{"compound": "Bi₂O₂Se", "space_group": "I4/mmm, #139", "method": "r2SCAN+rVV10", "net spin moment [μB per atom]": 0.00}
{"compound": "LaLuO₂", "space_group": "R3̄m, #166", "method": "r2SCAN", "net spin moment [μB per atom]": 0.00}
{"compound": "YAl₂", "space_group": "P6/mmm, #191", "method": "r2SCAN", "net spin moment [μB per atom]": 0.00}
{"compound": "Ba4Ag3Si20", "space_group": "P-43n", "method": "r2SCAN", "net spin moment [μB per atom]": 0.00}